| crystal | system | theory | remark | stable charge with the Fermi level at the VBM of 4H-SiC [e] | stable charge with the Fermi level at the CBM of 4H-SiC [e] |
|---|---|---|---|---|---|
| Si dangling bond (backed by three C) with added S near the interface of nitrided SiO2 on the polar faces of 4H-SiC | 0.7 Å into 4H-SiC from interface 1, Si face (0001) of 4H-SiC against nitrided SiO₂ | HSE06 hybrid DFT | one site in one model; shallow levels aren't counted; a lower structure may be missing; the passivant also bonds to other atoms; its depth differs with its charge | 1 | -1 |